Calculated properties

Formula	Symmetry	Functional	Remark	Result
germanium(100) on top of iridium triphosphide (100)	-	r2SCAN+rVV10	-	ideal work of separation 1.95 J/m2; shortest interatomic distance across the interface 2.35 Å; interface dipole -1.04 eV
Cr$_{3}$N$_{2}$	R-3c, No. 167	r2SCAN+rVV10	the magnetic order is undecided	maximum local moment m$_{max}$ 1.82 μ_B; μ_0M_s 0.00 T; abs((N_↑ − N_↓)/(N_↑ + N_↓)) at E$_{F}$ 0.00 %; energy gain of the FM state over the most stable alternative spin configuration -175 meV per magnetic atom